Simulation summary

With PET-OMat-S (machine-learned potential), we obtain for tetragonal HgP4 in No. 92 a formation energy of 0.09 eV/atom.
With DFT-PBEsol, we obtain for tetragonal Ga5NSb4 in No. 82 a formation energy of -0.10 eV/atom.
With DFT-PBEsol, we obtain for trigonal COSrZr in No. 156 a formation energy of -1.45 eV/atom.
With AM05, we obtain for orthorhombic Cl4CuNi in No. 65 (remark: doubtful: it relaxed to a cell whose proportions differ from the given one's by over 8%) a formation energy of -0.45 eV/atom.